Formula; Symmetry; System; Functional; Remark; Surface energy per unit area [J/m²]
PbBiZrNbO₇; P4₁; (100) facet; DFT-r2SCAN; -; 0.72
GaGeCN; P3m1; (202̄1) facet; DFT-r2SCAN; may be polar; 2.11
Mn₅Sc₂S₈; I4̄m2; (101) facet; DFT-r2SCAN; may be polar; 0.72
Cu7Ge2; P-62m; (10-10) surface; DFT-PBEsol; -; 1.08
CsTaF₆; R3̄; (112̄0) facet; r2SCAN+rVV10; -; 0.19
Lu₄Zr₃O₁₂; P1̄; (12̄0) facet; DFT-r2SCAN; -; 1.15
chalcopyrite ZnGeSb₂; -; (110) facet; r2SCAN+rVV10; -; 0.71
RbPbAt₃; R3c; (101̄7) facet; r2SCAN+rVV10; perhaps lowered by a distortion; 0.24
SnGe2Si; I-42d; (001) surface; DFT-r2SCAN; -; 1.07
Sc2W4Si3C3; C2/m; (13-2) surface; DFT-r2SCAN; -; 1.57
CoAsTe; P213; (100) surface, no spin; r2SCAN+rVV10; -; 1.10
TaMo₄N₃; P6̄m2; (202̄1) facet; DFT-r2SCAN; -; 2.91
SOF₂; P2₁/c; (111̄) facet; r2SCAN+rVV10; -; 0.13
TiNb₃Te₃I₅; Cm; (101̄) facet; r2SCAN+rVV10; -; 0.43
YScZrB6; P6mm; (10-13) surface; DFT-r2SCAN; -; 2.38
hexagonal VSi₂; -; (0001) facet; DFT-r2SCAN; -; 2.08